{"formula": "amorphous indium gallium oxide with an atomic In:Ga ratio of 1:2", "case": "Ga atom (bonded to 4 O; 3.32 Å from the defect) at an O vacancy holding two H (charge +2; as one H on metal and a hydroxyl; the missing O was bonded to 3 Ga; nearest metals Ga at 1.8 Å, Ga at 2.3 Å, Ga at 2.7 Å, Ga at 3.0 Å and Ga at 3.0 Å)", "xc": "r2SCAN", "remark": "not checked against measurements; a learned potential made the glass; without the cell's charged background, about 0.2 eV higher per unit of positive charge; with the core hole its sign may differ", "initial-state Ga 1s binding-energy shift (relative to its element's mean in the defect-free film) [eV]": -0.21, "initial-state Ga 1s binding-energy shift (relative to the same atom without the defect) [eV]": 0.14}